Within HSE06, a substitutional rhodium impurity in Si (silicon) (charge 0, spin 1/2, about C3v symmetry, nucleus: Si with 1 Rh at 2.34 Å and 3 Si at 2.34 Å, with the most spin) (remark: sensitive to the k-mesh; the isotropic part lacks core polarization) is found to have an A_iso(²⁹Si) of -91.7 MHz and a b(²⁹Si) (A∥ = a + 2b) of -28.0 MHz.